Simulation summary

Compound & Space group & lab value & Functional & Heat of formation [eV atom⁻¹] \\
\hline
InOCl & Pmmn & - & r²SCAN+rVV10 & -1.72 \\
gallium fluoride & Cmcm, #63 & GaF3 (R-3c): formation enthalpy -278 kcal/mol (single crystal, 298 K) & DFT (r2SCAN) & -2.89 \\
Cu$_2$GaAlTe$_4$ & I$\bar{4}$2m, #121 & - & r²SCAN+rVV10 & -0.35 \\
L10 MnIr & P4/mmm & - & DFT (r2SCAN) & -0.47 \\
KPr(SO$_4$)$_2$ & P$\bar{1}$, #2 & - & DFT (r2SCAN) & -2.26 \\
MgAs2 & I4122 & - & DFT (r2SCAN) & -0.42 \\
Ruddlesden-Popper Sr$_3$Fe$_2$O$_6$ & - & formation enthalpy -684.6 kcal/mol (298 K) & r²SCAN+U & -2.55 \\
CuMg$_2$GaSe$_4$ & I$\bar{4}$2m, #121 & - & DFT (r2SCAN) & -0.99 \\
hexagonal lutetium trihydride & - & - & DFT (r2SCAN) & -0.69 \\
RbAuUTe3 & Cmcm & - & r²SCAN+rVV10 & -0.94 \\
KNaTeO3·3H2O & P31c & - & DFT (r2SCAN) & -1.30 \\
PbFe3(PO4)(SO4)(OH)6 & R3m & - & r²SCAN+U & -1.62 \\
KMgPO$_4$·H$_2$O & Pmn2$_1$, #31 & - & DFT (r2SCAN) & -2.23 \\
CaLaCrSnO$_6$ & Pc, #7 & - & r²SCAN+U & -2.86 \\
B-type AlP3O9 & P21/c & - & DFT (r2SCAN) & -2.55 \\
Zr2CoP & P21/m & - & DFT (r2SCAN) & -0.96 \\